| Compound | Space group | Theory | Result |
|---|---|---|---|
| V₂CoIr₉ | P4/mmm | r2SCAN meta-GGA | occupation n_3d per V atom 3.8; DOS-weighted average of E − E_F over occupied V 3d states -2.69 eV; occupation n_3d per Co atom 7.6; DOS-weighted average of E − E_F over occupied Co 3d states -2.97 eV; occupation n_5d per Ir atom 7.9; DOS-weighted average of E − E_F over occupied Ir 5d states -3.71 eV |
| Ba₂RhAgIn₆ | P3̄m1 | r2SCAN meta-GGA | occupation n_5s per In atom 1.3; DOS-weighted average of E − E_F over occupied In 5s states -5.29 eV; occupation n_5p per In atom 2.2; DOS-weighted average of E − E_F over occupied In 5p states -2.30 eV |
| AgBi6S9 | C2/m | r2SCAN+rVV10 | occupation n_4d per Ag atom 9.8; DOS-weighted average of E − E_F over occupied Ag 4d states -4.14 eV; occupation n_6s per Bi atom 1.9; DOS-weighted average of E − E_F over occupied Bi 6s states -11.51 eV; occupation n_6p per Bi atom 2.3; occupation n_3p per S atom 4.7 |
| SrPd₃Si | P4/nmm | r2SCAN meta-GGA | occupation n_4d per Pd atom 9.4; DOS-weighted average of E − E_F over occupied Pd 4d states -3.02 eV; occupation n_3p per Si atom 3.0; DOS-weighted average of E − E_F over occupied Si 3p states -3.29 eV |
| CsIn3 | I-4m2 | r2SCAN meta-GGA | occupation n_5p per Cs atom 5.9; occupied Cs 5p band centre relative to the VBM -10.35 eV; occupation n_5s per In atom 1.1; occupied In 5s band centre relative to the VBM -5.49 eV; occupation n_5p per In atom 2.1; occupied In 5p band centre relative to the VBM -2.62 eV |
| Nd₆Si₄S₁₇ | P1̄ | r2SCAN meta-GGA | occupation n_5d per Nd atom 1.7; occupation n_3p per Si atom 2.2; occupation n_3p per S atom 4.7; occupied S 3p band centre relative to the VBM -2.12 eV |
| TiS2 | R-3m | r2SCAN+rVV10 | occupation n_3d per Ti atom 2.6; occupation n_3p per S atom 4.5; occupied S 3p band centre relative to the VBM -3.01 eV |
| LaCeAl₂O₆ | R32 | r2SCAN+U | occupation n_4f per Ce atom 1.2; occupied Ce 4f band centre relative to the VBM -0.35 eV; occupation n_3p per Al atom 0.6; occupied Al 3p band centre relative to the VBM -6.07 eV; occupation n_2p per O atom 5.0; occupied O 2p band centre relative to the VBM -4.34 eV |
| La₃Pd₂Al₉ | Immm | r2SCAN meta-GGA | occupation n_5d per La atom 2.4; DOS-weighted average of E − E_F over occupied La 5d states -2.24 eV; occupation n_4f per La atom 0.1; DOS-weighted average of E − E_F over occupied La 4f states -1.71 eV; occupation n_4d per Pd atom 9.3; DOS-weighted average of E − E_F over occupied Pd 4d states -3.69 eV |
| Sr₈GaGe₂ | C2/m | r2SCAN meta-GGA | occupation n_4p per Ge atom 4.3; DOS-weighted average of E − E_F over occupied Ge 4p states -1.69 eV |
| SrCu₄AsP₂ | P4/mmm | r2SCAN meta-GGA | occupation n_3d per Cu atom 9.7; DOS-weighted average of E − E_F over occupied Cu 3d states -3.27 eV; occupation n_4s per As atom 1.7; DOS-weighted average of E − E_F over occupied As 4s states -11.86 eV; occupation n_4p per As atom 4.4; DOS-weighted average of E − E_F over occupied As 4p states -4.01 eV |
| ZrNi5B2 | Immm | r2SCAN meta-GGA | occupation n_4d per Zr atom 3.0; DOS-weighted average of E − E_F over occupied Zr 4d states -2.96 eV; occupation n_3d per Ni atom 8.8; DOS-weighted average of E − E_F over occupied Ni 3d states -2.42 eV; occupation n_2p per B atom 2.8; DOS-weighted average of E − E_F over occupied B 2p states -4.36 eV |